{"compound": "TaCr2Mn", "space_group": "F-43m, No. 216", "system": "+1.2% (111) biaxial strain", "method": "rSCAN", "calculated band gap Eg [eV]": 0.00}
{"compound": "ordered Cd0.2Hg0.6Zn0.2Se", "space_group": "Imm2, No. 44", "system": "pressurized to 8 GPa", "method": "HSE06 hybrid DFT", "calculated band gap Eg [eV]": 0.79}
{"compound": "chalcopyrite ZnSiAs2", "method": "WC", "calculated band gap Eg [eV]": 1.04, "observed": "band gap 1.7 eV (chalcopyrite, 298 K)"}
{"compound": "LaAgGa2", "space_group": "R-3m, No. 166", "method": "HSE12s", "calculated band gap Eg [eV]": 0.00}
{"compound": "Ti2MoZr6N3", "space_group": "C2/m, No. 12", "system": "uniaxial strain ε = -1% along [010]", "method": "HSE06 hybrid DFT", "calculated band gap Eg [eV]": 0.00}
{"compound": "V4SnB2Se", "space_group": "P-6m2", "system": "on the lattice of V4SnC2Se", "method": "HSE06 hybrid DFT", "calculated band gap Eg [eV]": 0.00}
{"compound": "In2STe2", "space_group": "Imm2, No. 44", "method": "DFT-LDA", "calculated band gap Eg [eV]": 0.88}
{"compound": "BaMgAg2Al", "space_group": "Imm2, No. 44", "method": "HSE06 hybrid DFT", "calculated band gap Eg [eV]": 0.00}
{"compound": "Rb2HfCl4Br2", "space_group": "I4/m, No. 87", "method": "HSE06 hybrid DFT", "calculated band gap Eg [eV]": 5.11}
{"compound": "ordered In0.75Al0.25P0.75As0.25", "space_group": "Amm2, No. 38", "method": "HSE06 hybrid DFT", "calculated band gap Eg [eV]": 1.71}
{"compound": "Ga2SiS", "space_group": "I-42d", "system": "+2% uniaxial strain along [100], other dimensions held", "method": "DD-RSH-CAM", "remark": "doubtful: the step to a band edge, which was taken from another method's bands, may not hold here", "calculated band gap Eg [eV]": 2.07}
{"compound": "WTaGe2Si2", "space_group": "Cm", "method": "HSE06 hybrid DFT", "calculated band gap Eg [eV]": 0.00}